Formula  System  Functional  Remark  Result
non-crystalline InGaZnO$_{4}$ formed by cooling at 270 kelvin per picosecond  In atom (bonded to 5 O at 2.05 to 2.22 Å), defect-free, melt-quenched sample 1  r2SCAN  such values missed their lab check, which had only other elements; a learned potential made the glass  ¹¹⁵In C_Q -209 MHz; EFG asymmetry parameter η 0.89
amorphous In-Ga-Zn-O (In:Ga:Zn = 2:1:1)  In atom (bonded to 6 O; to 5 O without the defect; 3.48 Å from the defect) at interstitial H (charge -1; as H on metal; nearest metals In at 1.8 Å, In at 2.3 Å, Zn at 2.4 Å, Zn at 3.0 Å and Zn at 3.1 Å)  r2SCAN  such values missed their lab check, which had only other elements; a learned potential made the glass; usually not the lowest form at this charge; the sign means little, as η is near 1  ¹¹⁵In C_Q 121 MHz; EFG asymmetry parameter η 0.98
amorphous In$_{2}$O$_{3}$ (a-In$_{2}$O$_{3}$)  In atom (bonded to 5 O; 2.54 Å from the defect) at interstitial H (charge +1; as a hydroxyl; nearest metals In at 2.5 Å, In at 2.5 Å, In at 2.7 Å, In at 2.8 Å and In at 2.9 Å)  HSE06 on r2SCAN geometries  such values missed their lab check, which had only other elements; a learned potential made the glass  ¹¹⁵In C_Q -114 MHz
non-crystalline In-Ga oxide of metal composition In:Ga = 3:1  In atom (bonded to 5 O; to 6 O without the defect; 2.65 Å from the defect) at an O vacancy (charge 0; the missing O was bonded to 2 In and 2 Ga; nearest metals Ga at 1.8 Å, In at 1.9 Å, Ga at 2.2 Å, In at 2.7 Å and Ga at 3.3 Å)  LAK on r2SCAN geometries  such values missed their lab check, which had only other elements; a learned potential made the glass; it may ionize in a larger cell  ¹¹⁵In C_Q 259 MHz
amorphous In-Ga-Zn-O (In:Ga:Zn = 10:1:1)  In atom (bonded to 6 O; 2.52 Å from the defect) at an O vacancy holding two H (charge +2; as one H on metal and a hydroxyl; the missing O was bonded to 4 In; nearest metals In at 2.1 Å, In at 2.2 Å, In at 2.3 Å, In at 2.3 Å and In at 3.4 Å)  LAK on r2SCAN geometries  such values missed their lab check, which had only other elements; a learned potential made the glass  ¹¹⁵In C_Q 272 MHz
amorphous In-Ga-Zn oxide (In:Ga:Zn = 1:3:2)  In atom (bonded to 6 O at 2.09 to 2.41 Å), defect-free, quenched sample 3  HSE06 on r2SCAN geometries  such values missed their lab check, which had only other elements; a learned potential made the glass; the sign means little, as η is near 1  ¹¹⁵In C_Q 88 MHz
amorphous In-Ga-Zn-O (In:Ga:Zn = 2:1:2)  In atom (bonded to 5 O; 3.92 Å from the defect) at an O vacancy holding one H (charge +1; as H on metal; the missing O was bonded to 3 In; nearest metals In at 2.1 Å, In at 2.1 Å, In at 2.6 Å, In at 3.3 Å and Zn at 3.5 Å)  r2SCAN  such values missed their lab check, which had only other elements; a learned potential made the glass  ¹¹⁵In C_Q -267 MHz; EFG asymmetry parameter η 0.56
amorphous In-Ga-Zn oxide (In:Ga:Zn = 4:1:1)  In atom (bonded to 5 O at 2.09 to 2.22 Å), defect-free, quenched sample 2  LAK on r2SCAN geometries  such values missed their lab check, which had only other elements; a learned potential made the glass  ¹¹⁵In C_Q 280 MHz